First-principles data

We ran r²SCAN+rVV10 on SrPtH (P6₃/mmc) and found that its density is 8.46 g/cm³ and its cohesive energy is 3.87 eV/atom.